Calculated properties

- Li2TlPO4 (I-42m): HSE06 average volume per atom 12.6 A^3/atom
- ScSi2NbO8 (I-4m2): LDA reciprocal of the direction-averaged inverse hole effective mass 2.360 m0